Simulation summary

compound, symmetry, system, functional, Sb solution enthalpy [eV], Sb dissolution enthalpy under solute-saturated conditions [eV], Sb impurity relaxation volume Ω_rel [Å³], Sb–vacancy binding energy [eV]
B2 TiRu, Pm-3m, dilute Sb solute, DFT-r2SCAN, -0.55, 0.03, 4.0, 0.29